Compound & Symmetry & Theory & Remark & Bulk-to-shear modulus ratio & Longitudinal wave velocity [km s⁻¹] & Sound velocity vT (shear mode) [km s⁻¹] & Mean sound velocity vm [km s⁻¹] & Debye temp. [K] & Amorphous limit of the lattice thermal conductivity [W m⁻¹ K⁻¹] \\
\hline
monoclinic Sn5BaTe6 & C2/m & r2SCAN+rVV10 & - & 2.07 & 3.32 & 1.80 & 2.01 & 185 & 0.37 \\
monoclinic Pd2Ni2TiZrHfAs4 & Pm & r²SCAN & metallic, and in good metals electrons carry most of the heat & 2.17 & 5.14 & 2.74 & 3.06 & 358 & 0.91 \\
triclinic CaZnFeAs2O10 & P-1 & r2SCAN+U & - & 1.86 & 5.29 & 2.96 & 3.30 & 425 & 1.2 \\
cubic PtMo3N & Pm-3m & r²SCAN & metallic, and in good metals electrons carry most of the heat & 1.90 & 6.51 & 3.62 & 4.03 & 503 & 1.3 \\
triclinic Ca2BaGe3O9 & P-1 & r²SCAN & - & 2.08 & 5.40 & 2.92 & 3.26 & 400 & 1.1 \\
trigonal Bi3Te2Se & P-3m1 & r2SCAN+rVV10 & metallic, and in good metals electrons carry most of the heat & 1.73 & 2.69 & 1.53 & 1.71 & 158 & 0.31 \\
monoclinic VNi2Te3 & P2_1/m & r2SCAN+rVV10 & metallic, and in good metals electrons carry most of the heat & 1.68 & 2.97 & 1.71 & 1.90 & 202 & 0.45 \\
AlAsO4 & C2221 & r²SCAN & - & 0.59 & 4.02 & 2.90 & 3.13 & 377 & 0.89 \\
hexagonal GaAuCuMg3Y3 & P-6 & r²SCAN & metallic, and in good metals electrons carry most of the heat & 2.06 & 4.49 & 2.44 & 2.72 & 288 & 0.66 \\
trigonal MnMgAsO6 & P-31c & r2SCAN+U & metallic, and in good metals electrons carry most of the heat & 2.14 & 7.21 & 3.87 & 4.32 & 599 & 1.8 \\
triclinic PuTlH2Br8 & P-1 & r2SCAN+rVV10 & - & 2.65 & 1.85 & 0.93 & 1.04 & 98 & 0.21 \\
Ir2SnGe & Pmmn & r²SCAN & metallic, and in good metals electrons carry most of the heat & 2.86 & 4.46 & 2.18 & 2.45 & 281 & 0.73 \\
CuPt2S4 & P2/m & r²SCAN & - & 2.29 & 4.56 & 2.39 & 2.68 & 305 & 0.76 \\
orthorhombic Ni2Sc5Te2 & Pnma & r²SCAN & metallic, and in good metals electrons carry most of the heat & 1.83 & 5.00 & 2.81 & 3.13 & 338 & 0.78 \\
HfPd6In5 & Cmmm & r²SCAN & metallic, and in good metals electrons carry most of the heat & 3.81 & 4.06 & 1.79 & 2.02 & 232 & 0.63 \\
orthorhombic ZnCo6Fe5 & Immm & r²SCAN & metallic, and in good metals electrons carry most of the heat & 1.79 & 6.53 & 3.69 & 4.11 & 544 & 1.5 \\
PdAgZnGa & F-43m & r²SCAN & metallic, and in good metals electrons carry most of the heat & 4.56 & 4.20 & 1.73 & 1.96 & 237 & 0.70 \\
orthorhombic GaTb3O6 & Cmc2_1 & r²SCAN & - & 2.27 & 5.55 & 2.92 & 3.27 & 409 & 1.1 \\
tetragonal Ir3MgY2Si4 & P-4m2 & r²SCAN & metallic, and in good metals electrons carry most of the heat & 2.83 & 5.14 & 2.52 & 2.83 & 326 & 0.85 \\
orthorhombic Ir2DyB2 & Fddd & r²SCAN & metallic, and in good metals electrons carry most of the heat & 4.05 & 4.65 & 2.00 & 2.26 & 276 & 0.81 \\
cubic Be3ZnTe4 & P-43m & r²SCAN & - & 1.55 & 4.51 & 2.65 & 2.94 & 303 & 0.65 \\
triclinic SrMgVP2O8 & P-1 & r2SCAN+U & - & 1.94 & 6.06 & 3.35 & 3.73 & 485 & 1.4 \\
tetragonal Al2PdRh & P4/mmm & r²SCAN & metallic, and in good metals electrons carry most of the heat & 2.63 & 5.99 & 3.01 & 3.37 & 419 & 1.2 \\
tetragonal GaPO4 & I-4 & r²SCAN & - & 1.31 & 4.16 & 2.56 & 2.82 & 342 & 0.85 \\
hexagonal Rh6SrSb3As & P-6m2 & r²SCAN & metallic, and in good metals electrons carry most of the heat & 2.53 & 5.01 & 2.55 & 2.85 & 326 & 0.83 \\
MgTi2O5 & P21 & r²SCAN & - & 2.21 & 8.72 & 4.63 & 5.18 & 686 & 2.0 \\
CaLaPd2P2 & P-3m1 & r²SCAN & metallic, and in good metals electrons carry most of the heat & 2.21 & 4.98 & 2.65 & 2.96 & 322 & 0.76 \\
cubic RuNi8S8 & Fm-3m & r²SCAN & metallic, and in good metals electrons carry most of the heat & 2.15 & 6.32 & 3.39 & 3.78 & 462 & 1.2 \\
tetragonal Rh4TiCa2As3 & P-4m2 & r²SCAN & metallic, and in good metals electrons carry most of the heat & 2.83 & 5.25 & 2.57 & 2.89 & 330 & 0.85 \\
orthorhombic SnGa3Ni2La2 & Cmmm & r²SCAN & metallic, and in good metals electrons carry most of the heat & 1.72 & 4.67 & 2.67 & 2.97 & 322 & 0.74 \\
CaLa2Ag6 & P6/mmm & r²SCAN & metallic, and in good metals electrons carry most of the heat & 3.88 & 3.16 & 1.38 & 1.56 & 160 & 0.39 \\
Ga2SeS2 & Cc & r²SCAN & - & 1.45 & 4.09 & 2.45 & 2.71 & 282 & 0.61 \\